Q: What does PET-OMat-S (machine-learned potential) give for anatase-type ZrO2 [I4_1/amd] (under biaxial strain of +2.4% in the (110) plane)?
A: The strain energy per atom is 8.821 meV per atom and the mean in-plane stress (negative in compression) is 4.014 GPa.

Task: estimate the PET-OMat-S (machine-learned potential) result for Ba5Ta4O15 [P-3m1] (+1.6% uniaxial strain along [1-100], other dimensions held).
Answer: strain energy per atom 2.555 meV per atom and uniaxial normal stress (compression negative) 3.330 GPa

Q: What does SCAN give for MgSe2 [R-3m] (under biaxial strain of +2.4% in the (0001) plane)?
A: The strain energy per atom is 7.945 meV per atom and the mean in-plane stress (negative in compression) is 2.166 GPa.

Q: What does LDA give for Ga2Se2Te [I4_1md] (under biaxial strain of +4.5% in the (100) plane)?
A: The strain energy per atom is 18.84 meV per atom and the mean in-plane stress (negative in compression) is 2.310 GPa.

Task: estimate the LDA result for rhombohedral Al4C3 (shear strain of +3.6% between the [0001] and [11-20] directions).
Answer: strain energy per atom 5.054 meV per atom and shear stress component 4.067 GPa

Q: What does PBEsol give for NaIn2I3 [Immm] (under biaxial strain of -4.5% in the (010) plane)?
A: The strain energy per atom is 27.96 meV per atom and the mean in-plane stress (negative in compression) is -2.998 GPa.

Task: estimate the PBEsol result for Co2SbAsS2 [P2_1] (uniaxial strain ε = +2% along [001]).
Answer: strain energy per atom 5.445 meV per atom and uniaxial normal stress (compression negative) 5.733 GPa

Q: What does PBEsol give for Al2B3N5 [Imm2] ((001) in-plane biaxial strain of +2%, no out-of-plane cell relaxation)?
A: The strain energy per atom is 11.51 meV per atom and the mean in-plane stress (negative in compression) is 12.06 GPa.

Q: What does WC give for LiHg2BSe4 [I-4] (+3% biaxial strain in the (001) plane)?
A: The strain energy per atom is 7.057 meV per atom and the mean in-plane stress (negative in compression) is 1.650 GPa.

Task: estimate the SevenNet-0 (machine-learned potential) result for CdSiF6 [R-3] ((10-10) in-plane biaxial strain of +2%, no out-of-plane cell relaxation).
Answer: strain energy per atom 2.509 meV per atom and mean in-plane stress (negative in compression) 1.437 GPa

Q: What does r²SCAN give for scheelite-type YVO4 [I4_1/a] (under biaxial strain of -3% in the (100) plane)?
A: The strain energy per atom is 15.57 meV per atom and the mean in-plane stress (negative in compression) is -7.108 GPa.

Task: estimate the r²SCAN result for pyrite-type CdO2 (under biaxial strain of -1.2% in the (110) plane).
Answer: strain energy per atom 1.833 meV per atom and mean in-plane stress (negative in compression) -1.953 GPa

Q: What does PET-MAD-S 1.6 (machine-learned potential) give for orthorhombic KNbO3 (shear strain of +3.38% between the [001] and [100] directions)?
A: The strain energy per atom is 3.107 meV per atom and the shear stress component is 2.491 GPa.

Task: estimate the GAM result for In6PSb5 [C222] (shear strain of +6.75% between the [100] and [010] directions).
Answer: strain energy per atom 13.39 meV per atom and shear stress component 1.772 GPa

Task: estimate the PBEsol result for Au3In [Pmmn] (under biaxial strain of +0.75% in the (001) plane) (remark: doubtful).
Answer: strain energy per atom 1.010 meV per atom

Task: estimate the PBEsol result for ordered Ga0.5Al0.5N [I-42d] ((001) in-plane biaxial strain of -2.25%, no out-of-plane cell relaxation).
Answer: strain energy per atom 16.52 meV per atom and mean in-plane stress (negative in compression) -10.68 GPa

Task: estimate the PET-OMAD-S (machine-learned potential) result for MgCdPbZnSe4 [I-4] (uniaxial strain ε = +2% along [110]).
Answer: strain energy per atom 0.309 meV per atom and uniaxial normal stress (compression negative) 0.132 GPa

Task: estimate the MACE-MPA-0 (machine-learned potential) result for CsCdTlCl6 [P312] (-1.5% biaxial strain in the (0001) plane).
Answer: strain energy per atom 1.609 meV per atom and mean in-plane stress (negative in compression) -0.456 GPa

Q: What does r²SCAN give for Tl2SiSe3 [P-1] (-1.6% biaxial strain in the (001) plane)?
A: The strain energy per atom is 1.660 meV per atom and the mean in-plane stress (negative in compression) is -0.546 GPa.

Q: What does Stillinger-Weber (force field) give for Cd4S2SeTe [R3m] (uniaxial strain ∥ [1-100]: +1.5%, transverse dimensions constant)?
A: The strain energy per atom is 1.757 meV per atom and the uniaxial normal stress (compression negative) is 1.356 GPa.

Q: What does r²SCAN+D3(BJ) give for PtS2 [R-3m] (under biaxial strain of -2.4% in the (0001) plane)?
A: The strain energy per atom is 15.81 meV per atom and the mean in-plane stress (negative in compression) is -5.507 GPa.

Q: What does BLYP give for SrCu2Te2 [I4/mmm] (uniaxial strain ε = -2.4% along [100])?
A: The strain energy per atom is 3.712 meV per atom and the uniaxial normal stress (compression negative) is -1.889 GPa.

Q: What does PBEsol give for CdIn2SiO6 [R3] ((0001) in-plane biaxial strain of +2.25%, no out-of-plane cell relaxation)?
A: The strain energy per atom is 15.99 meV per atom and the mean in-plane stress (negative in compression) is 9.434 GPa.

Q: What does PBEsol give for RbKCaSnO4 [P2/m] ((001) in-plane biaxial strain of +3%, no out-of-plane cell relaxation)?
A: The strain energy per atom is 17.45 meV per atom and the mean in-plane stress (negative in compression) is 5.747 GPa.

Task: estimate the PBEsol result for Mg2HfTiO6 [R3] (uniaxial strain ε = -1.5% along [0001]).
Answer: strain energy per atom 1.704 meV per atom and uniaxial normal stress (compression negative) -3.375 GPa

Q: What does PET-MAD-S 1.6+D3(BJ) (machine-learned potential) give for 3R-WS2 [R3m] (under biaxial strain of +1.2% in the (0001) plane)?
A: The strain energy per atom is 4.915 meV per atom and the mean in-plane stress (negative in compression) is 3.778 GPa.

Q: What does PET-MAD-S 1.6+D3(BJ) (machine-learned potential) give for YClBr2 [C2/m] (+2.25% biaxial strain in the (001) plane)?
A: The strain energy per atom is 3.730 meV per atom and the mean in-plane stress (negative in compression) is 0.765 GPa.

Task: estimate the PET-OMat-S (machine-learned potential) result for LaAuS2 [P2_1/m] (uniaxial strain ε = +1.2% along [100]) (remark: doubtful).
Answer: strain energy per atom 0.579 meV per atom and uniaxial normal stress (compression negative) 0.482 GPa

Task: estimate the r²SCAN+D3(BJ) result for ordered GeS0.5Se1.5 [Cm] ((001) in-plane biaxial strain of -3.6%, no out-of-plane cell relaxation) (remark: doubtful).
Answer: strain energy per atom 16.37 meV per atom

Task: estimate the PBEsol result for Ag2ZnPbS4 [I-4] (under biaxial strain of -0.5% in the (001) plane).
Answer: strain energy per atom 0.186 meV per atom and mean in-plane stress (negative in compression) -0.259 GPa

Task: estimate the PET-OMAD-S+D3(BJ) (machine-learned potential) result for Ba2HfSe4 [I4/mmm] (under biaxial strain of +1% in the (001) plane).
Answer: strain energy per atom 2.277 meV per atom and mean in-plane stress (negative in compression) 1.213 GPa

Task: estimate the rVV10 result for hawleyite (CdS) (uniaxial strain ∥ [001]: +1%, transverse dimensions constant).
Answer: strain energy per atom 0.328 meV per atom and uniaxial normal stress (compression negative) 0.661 GPa